Calculated properties

formula & space group & system & functional & remark & result \\
\hline
bare anatase TiO2(101) & - & etch step *TiCl3 + HCl(g) → *TiCl3-Cl + H (on 1 O) (HCl splitting its H-Cl bond; once the site has reacted with 3 HCl), 1.16 nm² cell & r²SCAN+rVV10 & - & change in zero-point energy on adsorption, before reaction 0.04 eV \\
free-standing (001) slab of polar orthorhombic (Pca21) HfO2 with 6 cation layers & - & polar direction [001], NH3 taken up on top and bottom (2 each per 26 Å² cell), faces identified by the polarization of the freshly cut slab & r²SCAN+rVV10 & not checked against measurements; the film left that phase as it relaxed, and what it became depends on the search & average cation–NH3 bond length for 1-fold coordinated NH3 on the negative polar surface 2.32 Å; mean Bader charge on NH3 bonded to 1 cation at the negative polar face 0.05 e; ⟨dM–O⟩ for μ_2-O at the negative polar surface 2.03 Å; average net Bader charge of O with 2 cation neighbors at the P− surface -1.29 e; ⟨dM–O⟩ for μ_4-O at the negative polar surface 2.19 Å; average net Bader charge of O with 4 cation neighbors at the P− surface -1.35 e \\
wurtzite AlN with C on 4.17% of the anion sites and O on 4.17% of the anion sites & - & stress-free, Al48C2N44O2 cell, single domain & DFT (r2SCAN) & not checked against measurements & e33 piezoelectric coefficient 1.54 C/m2; e31 piezoelectric coefficient -0.58 C/m2; e15 piezoelectric coefficient -0.29 C/m2; thin-film piezoelectric stress constant e31,f (clamped) -1.02 C/m2 \\
gas-phase reaction Al(C2H5)2Br → Al(C2H5) + CH3CH2Br & - & - & ωB97M-V//PBE0-D3(BJ) & not checked against measurements & molar enthalpy of reaction at 298 K 314.8 kJ/mol \\
In-Ga-Zn oxide (amorphous, 10:1:1 metal atomic ratio) & - & O atom (bonded to 3 In and 1 Ga; 2.65 Å from the defect) at an O vacancy (charge +2; the missing O was bonded to 3 In; nearest metals In at 2.4 Å, In at 2.6 Å, In at 2.9 Å, In at 2.9 Å and Zn at 3.2 Å) & LAK on r²SCAN geometries & such values missed their lab check; a learned potential made the glass & ¹⁷O QCC (C_Q) 3.50 MHz \\
CH3CH(CH3)NC(CH3)NC(CH2)CH3* → CH3CH(CH2)NC(CH3)NC(CH2)CH3* + H* on Cu(111) & - & - & RPBE//rev-vdW-DF2 & not checked against measurements & surface reaction energy ΔE, each adsorbate in its own cell 0.96 eV \\
bridged organosilica glass (SiCOH) with 25% CH2 and 75% O bridges (simulated as Si32C16O48H32) & - & one NO molecule, at one cell's limiting aperture, a ring window of 7 Si and 7 O atoms, centered 2.4 Å from the closest atom of the undeformed glass, nearest contact N–O 2.57 Å & r²SCAN+rVV10 & not checked against measurements; the glass is a bond-switching model; the search can miss sites where the gas takes an electron or reacts & energy barrier for permeation from the gas phase to the highest saddle point on the most favourable path through the glass 0.21 eV; activation energy for diffusion, from the most stable site to the top of the easiest path through the glass 0.53 eV; zero-point energy (ZPE) correction to the energy barrier for permeation 0.04 eV \\
interfacial Zn in the Ru(0001)/Ti-TiN(111) coincidence interface (Ti-terminated TiN) & - & most open Ru site, solute density 1/1.01 nm⁻², coincidence cell 16:13, twist 13.9°, ε(TiN) = 0.3%, 0.3% & DFT (r2SCAN) & not checked against measurements; an idealized interface, with no sites tried inside the TiN & solute binding energy relative to a substitutional site in bulk Ru, negative if bound -0.46 eV \\
Si0.75Ge0.25(001)-(2×1) with H background coverage around the reaction site, fully strained to Si (−1.0%) & - & reaction Ge2H6(g) → GeH3* + GeH3* (dissociative adsorption) at the two atoms of one dimer (bare Ge and bare Ge), surface cell area 2.36 nm² & r²SCAN+rVV10 & one random arrangement of the alloy; other bonds change too; the product isn't quite the equation's & zero-point vibrational contribution to the energy of reaction, with the separated reactants as the zero of energy and the product as the final state -0.04 eV \\
amorphous In-Ga-O with In:Ga = 1:1 & - & In atom (bonded to 6 O; 3.22 Å from the defect) at an O vacancy holding two H (charge +2; as one H on metal and a hydroxyl; the missing O was bonded to 1 In and 2 Ga; nearest metals Ga at 1.6 Å, In at 2.1 Å, Ga at 2.7 Å, Ga at 3.0 Å and In at 3.2 Å) & DFT (r2SCAN) & such values missed their lab check, which had only other elements; a learned potential made the glass & QCC C_Q for In-115 176 MHz; quadrupolar asymmetry 0.68 \\
wurtzite Al0.75Sc0.25N with Ca on 8.33% of the cation sites and Ti on 8.33% of the cation sites & - & stress-free, one quasi-random Al28Sc12Ti4Ca4N48 cell & hybrid DFT (HSE06) & - & piezoelectrically stiffened longitudinal sound velocity along the c axis 8.55 km s⁻¹ \\
pristine NiSi(010) in the Pnma setting with b as the smallest lattice parameter & - & W atom (bonded to O and 4 Cl, and to Si and Ni of the surface) of intact adsorbed WOCl4, 0.89 nm⁻² coverage & r²SCAN ΔSCF on r²SCAN+rVV10 geometries & not checked against measurements; the thin slab distorts; the surface is metastable, as it has a lower form; at best metastable, as a reacted form is lower; less sure for a transition metal in a compound & W 4f7/2 XPS chemical shift with respect to W bound to O and 4 Cl in gas-phase WOCl4, aligned to the vacuum level by adding the adsorbate-free surface's work function -5.51 eV; initial-state part of the W 4f7/2 shift (relative to W bonded to O and 4 Cl in gaseous WOCl4, after adding the adsorbate-free surface's work function) -2.03 eV; final-state (screening) part of the W 4f7/2 shift (relative to W bonded to O and 4 Cl in gaseous WOCl4, after adding the adsorbate-free surface's work function) -3.48 eV \\
La6Ge3I5 & C2/m & r²SCAN geometry, b < c < a setting & HSE06 + Boltzmann transport with a constant mean free path & the same calculation in r2SCAN missed its lab check; without dispersion, so weakly bound layers or chains may lie too far apart; so anisotropic that a polycrystal's value can lie far from the mean & Hall carrier concentration nH at 295 K (from the magnitude of the mean RH) 0.227 ×10²² cm⁻³; Hall mobility per nm of mean free path at 295 K 3.73 cm²/(V s) \\
the aqueous equilibrium [Ru(C6H4O2)(H2O)4]⁺ + C6H4O2²⁻ ⇌ [Ru(C6H4O2)2(H2O)2]⁻ + 2 H2O & - & ligand, in any protonation state: catecholate & PBE0-D3(BJ)/SMD//B3LYP-D4 with 12 explicit outer waters & the same calculation in ωB97M-V/SMD missed its lab check; the method's mean absolute error on like measurements is 2.2 log units & log10 of the complex formation constant at 25 °C 19.7 \\
dissociative electron ionisation of isolated AlH(NH3) (products: AlH, NH3⁺, 2 e⁻) & - & - & r²SCAN-D4//ωB97X-D3(BJ) & not checked against measurements & thermochemical threshold at 0 K 10.54 eV \\
diamond cubic Si & - & Nb_{i}, charge +2, spin 3/2, about Td symmetry, nucleus: Nb with 10 Si at 2.49 to 2.79 Å, part of the defect and with the most spin & r²SCAN on HSE06 geometries & sensitive to the k-mesh & Voronoi atomic spin population ρ 1.074 electrons \\
reaction 3 RhCp(CO)2(g) + 2 Si2H6(g) → Rh3Si4(s) + 3 CpH(g) + 6 CO(g) + 9/2 H2(g) & - & - & RPBE//rev-vdW-DF2 & this method missed its lab check, putting depositions too far uphill & reaction energy from total electronic energies -1.02 eV; ΔG_rxn (200 °C, each gas at 1 bar) -6.26 eV; ΔG_rxn (300 °C, each gas at 1 bar) -7.28 eV; ΔG_rxn (400 °C, each gas at 1 bar) -8.29 eV \\
ZrO2:Ba (Pca2₁, 3.12% cation-site substitution, 1.56% of O sites vacant for charge balance) & - & coherent with the (001) plane of the polar phase at 0% biaxial strain, in its own most stable orientation, one SQS supercell (Zr31BaO63) & DFT (PBEsol) & not checked against measurements & shortest pseudocubic lattice parameter 5.052 Å; intermediate-length cell edge in the pseudocubic setting 5.098 Å; longest pseudocubic lattice parameter 5.276 Å \\
aqueous cleavage of the Si-O bond of Si(SiH3)3-OH (a cluster model of silicon) by HF2⁻ & - & 3 additional explicit water molecules, 1 M etchant, associative mechanism & ωB97M-V/SMD//B3LYP-D4 & this method missed its lab check & ΔG‡ at 25 °C (maximum rise in G from the reactants or any prior minimum) 52.9 kJ/mol; base-10 logarithm of the per-bond Eyring rate in s⁻¹ at 25 °C and an etchant concentration of 1 mol L⁻¹ 3.5; log_10 of the per-bond second-order Eyring rate constant (M⁻¹ s⁻¹) at 25 °C in the dilute limit 3.5 \\
Sb interstitial in a-Si2N2O & - & charge state 0, averaged over cells & DFT (r2SCAN) & a learned potential made the glass; the guest binds to a flaw of the glass in some cells & atoms-in-molecules charge of Sb in the pre-migration state 0.55 e; net magnetic moment (spin) before the hop 1 μB; nearest-neighbor distance of Sb in the initial state of migration 2.10 Å; distortion energy of the amorphous matrix in the initial state of migration 3.10 eV \\
SrCu2Si2 & I4/mmm & - & RPBE & not checked against measurements & squared Drude plasma frequency (ħω_p)² along a 26.4 eV²; squared Drude plasma frequency (ħω_p)² along c 40.0 eV² \\
CoSi2 & Fm-3m & W_{i} & LAK + defect scattering theory & not checked against measurements & specific residual resistivity (dilute limit) 13.2 μΩ cm per at.% \\
non-crystalline InGaZnO4 formed by cooling at 3 kelvin per picosecond & - & O atom (neighbours Ga at 1.82 Å (which has 4 O), Ga at 1.89 Å (4 O), In at 2.24 Å (6 O); 1.53 Å from the defect) at an O vacancy (charge +2; the missing O was bonded to 2 Ga and 1 Zn; nearest metals Ga at 1.9 Å, Ga at 2.0 Å, Zn at 2.7 Å, Zn at 2.8 Å and Zn at 3.2 Å) & r²SCAN ΔSCF & not checked against measurements; a learned potential made the glass; without the cell's charged background, about 0.2 eV higher per unit of positive charge & ΔBE(O 1s) relative to the O mean in the defect-free film 0.62 eV \\
3-layer stack of BN in Ab Ca Ab stacking & - & stacking notation starts at the bottom, capitals mark anions & DFT (LDA) & not checked against measurements; the LDA lacks long-range dispersion & areal binding energy per interlayer interface 10.33 meV/Å² \\
Pt(111) with 0.9 F per nm² on its terrace & - & etch step *PtF3 + *F → PtF4(g) (the Pt is an adatom, and takes F from the terrace), 1.07 nm² cell & transition-state theory on rev-vdW-DF2//r²SCAN+rVV10 & not checked against measurements; its electronic state is in doubt; the products lie above the transition state & log10 of the rate constant for crossing the barrier (in s⁻¹) at 25 °C 2.0; log10 of the rate constant for crossing the barrier (in s⁻¹) at 250 °C 6.5; log10 of the rate constant for crossing the barrier (in s⁻¹) at 600 °C 8.9 \\
a-SiO2 surface, F surface density 4.1 nm⁻² & - & reaction Si* + F* + SiI4(g) → SiI* + SiFI3(g) at a top Si atom (originally bonded to 3 O and 1 F), surface unit cell of 1.45 nm² & ωB97M-V//r²SCAN+rVV10 & not checked against measurements; one patch of a glass that a learned potential made & reaction energy ΔE for taking up the ligand 0.20 eV \\
gas-phase dissociative ionization e⁻ + AlMe3(PH3) → AlMe3⁺ + PH3 + 2 e⁻ & - & - & CCSD(T)//ωB97X-D3(BJ) & not checked against measurements & thermochemical threshold at 0 K 9.38 eV \\
SiCl2I on the Si-terminated (111) surface of C54-phase TiSi2 & - & - & rev-vdW-DF2 & - & shortest Si–Ti bond length between adsorbate and surface 2.57 Å; shortest Si-Si bond length at the adsorbate/surface interface 2.81 Å; shortest I–Si bond length between adsorbate and surface 2.95 Å; longest intra-adsorbate Cl-Si bond length 2.12 Å; intramolecular Si–I bond length of the adsorbed species 2.65 Å \\
free pair of neutral nickel and rhenium atoms & - & lowest-energy spin-unrestricted solution found & scalar-relativistic MP2 & less sure, as one determinant describes the pair poorly; unlike r2SCAN's & net number of unpaired electrons at 2 Å 3 \\
splitting of CH2OH* into CH2* and OH* on the Al3Ti(110) surface with aluminum as the outermost layer & - & - & optB88-vdW//rev-vdW-DF2 & the same calculation in rev-vdW-DF2 missed its lab check & activation energy (Ea) relative to the adsorbed reactant state 0.59 eV \\
free pair of neutral hydrogen and zirconium atoms & - & lowest electronic state found, relative to the separated-atom limit & scalar-relativistic ωB97M-V & not checked against measurements & interatomic potential at 1.2 Å 1.805 eV; interatomic potential at 1.3 Å 0.087 eV; interatomic potential at 1.4 Å -1.053 eV; interatomic potential at 1.5 Å -1.786 eV \\
wurtzite AlN & P63mc & As on Al's site, charge -2 & DFT (r2SCAN) & such values missed their lab check & N 1s XPS binding energy shift from the pristine host (initial-state approximation, one atom 4.9 Å away from the defect center) -1.16 eV \\